{"compound": "BaAg2SiSe4", "space_group": "I222, No. 23", "system": "temperature: 300, mass of: Ag, mass: 197.0", "method": "Boltzmann equation in r²SCAN, with Ag's mass set to 197", "average frequency-normalised phonon broadening at room temperature from Boltzmann transport in r2SCAN with a modified mass for one element [%]": 10.33}
{"compound": "LuBiTe3", "space_group": "R3m, No. 160", "method": "HSE06+D3", "computed Eg (direct) [eV]": 1.23, "ρ [g/cm³]": 8.11, "decomposition energy (negative if stable) [meV per atom]": 20}
{"compound": "V2RuN", "space_group": "P63/mmc", "method": "DFT-r2SCAN", "formation energy from the elements [eV/atom]": -0.8}
{"compound": "Au2InGaO4", "space_group": "P-3m1, No. 164", "system": "temperature: 300, mass of: Au, mass: 63.5", "method": "Boltzmann equation in r²SCAN, with Au's mass set to 63.5", "average lattice thermal conductivity at room temperature (BTE, r2SCAN) with the atomic mass of one element changed [W m⁻¹ K⁻¹]": 13.83, "maximum directional κL at room temperature from the r2SCAN phonon Boltzmann transport equation with one element's mass modified [W m⁻¹ K⁻¹]": 20.90, "r2SCAN BTE phonon thermal conductivity κph in the direction of poorest heat conduction at room temperature, with one element assigned a different mass [W m⁻¹ K⁻¹]": 10.29, "lattice thermal conductivity anisotropy κ_max/κ_min at room temperature with one element's mass changed (BTE, r2SCAN)": 2.03, "isotopically pure average lattice thermal conductivity at room temperature (r2SCAN, BTE, one element's mass changed) [W m⁻¹ K⁻¹]": 13.88, "average frequency-normalised phonon broadening at room temperature from Boltzmann transport in r2SCAN with a modified mass for one element [%]": 2.07}
{"compound": "MnCoGe4", "space_group": "I4/m, No. 87", "method": "r²SCAN, with independent particles", "Im(ñ) of the film at 193 nm": 2.76, "film RI at 193 nm": 1.13, "thickness needed to block 193 nm light to OD 3 [nm]": 40}
{"compound": "Ta2Re", "space_group": "P-3m1", "method": "the bands' velocities (r²SCAN, with PBEsol's spin-orbit correction)", "r2SCAN plasma energy including any spin-orbit correction [eV]": 6.27}
{"compound": "chalcopyrite CuAlS2", "space_group": "I-42d, No. 122", "method": "PBEsol, with HSE06's band energies", "p-type weighted mobility [cm2/V·s]": 74, "μp in the basal plane of a uniaxial (tetragonal, trigonal or hexagonal) crystal [cm2/V·s]": 46}
{"compound": "(001) NiCoS4 surface", "space_group": "P2_1/c, No. 14", "method": "DFT-r2SCAN", "work function Φ [eV]": 4.8}
{"compound": "Mn4Al11", "space_group": "P-1", "system": "(01-1) surface", "method": "DFT-r2SCAN", "surface energy γ [J/m2]": 1.4}
{"compound": "CuMoO4-III", "space_group": "P-1, No. 2", "method": "r²SCAN+U", "mean free path at which the normalized cumulative κph reaches 0.5 at room temperature in r²SCAN+U BTE calculations [nm]": 20.3, "Γ_4ph/Γ_total of heat-carrying phonons at room temperature (r2SCAN+U, BTE) [%]": 14.7}
{"compound": "Sr4HfO6", "space_group": "R-3c, No. 167", "method": "Boltzmann equation in the hybrid HSE06", "relative coherence contribution to the lattice thermal conductivity at room temperature (BTE, HSE06) [%]": 17.83, "lattice thermal conductivity anisotropy κ_max/κ_min at room temperature (HSE06)": 1.52, "κL along the lowest-κL direction (HSE06, 300 K) [W m⁻¹ K⁻¹]": 2.23, "average frequency-normalised phonon broadening at room temperature at the HSE06 level [%]": 3.2, "orientationally averaged κph at room temperature from the BTE with HSE06 force constants [W m⁻¹ K⁻¹]": 2.61}
{"compound": "Zn4Se3S", "space_group": "I-42m, No. 121", "method": "DFT-HSE06", "computed Eg (direct) [eV]": 2.68}
{"compound": "MnPdO4", "space_group": "P21/c", "method": "derived from displacements and Berry phases for the dielectric response (r²SCAN)", "lowest IR-active phonon frequency [cm-1]": 199}
{"compound": "Y4Ga2O9", "space_group": "P2_1/c, No. 14", "system": "compare: mixture", "method": "RPBE against the same mixture relaxed again", "RPBE formation energy with respect to the mixture of competing phases [meV per atom]": 1}
{"compound": "Sr2NiWO6", "space_group": "I4/m, No. 87", "method": "r²SCAN+U", "minimum optical vibrational frequency [cm-1]": 26}
{"compound": "Ca3In2O6", "space_group": "Pmc2_1, No. 26", "method": "r²SCAN with independent particles and HSE06's gap, where absorption reaches 1 per μm", "absorption onset (α = 1 μm⁻¹) [eV]": 4.13}